Computed values

At the LDA on r2SCAN+rVV10 geometries level, a Pca2_1 ZrO2 (001) slab in vacuum (6 cation layers) (polar along c, 1×2 in-plane supercell, 2 ion pairs adsorbed (OH⁻ on the positive side, H⁺ on the negative side), 2 substitutional gadolinium on zirconium sites and 1 oxygen vacancy per 53 Å² supercell, dopants in the cation plane nearest the positive polar surface) (remark: the same calculation in r2SCAN+rVV10 missed its lab check; includes a lasting rearrangement of the host; the doped film is only metastable with the dopants in the middle; includes a rearrangement of a face with the dopants in the middle) shows a segregation energy (mid-film reference, negative values favorable) of -0.152 eV per Gd.